Compound & Space group & System & Functional & VBM depth below vacuum [eV] \\
\hline
zinc(II) selenide & - & (110)-cut slab, roughly 12 Å in thickness, outermost Se sites occupied by Te & HSE06@PBE & 5.58 \\
(11-20)-oriented ordered In0.5Ga0.5As0.5Sb0.5 surface & R3m, rhombohedral & 4.3 Å thick film & LDA & 5.22 \\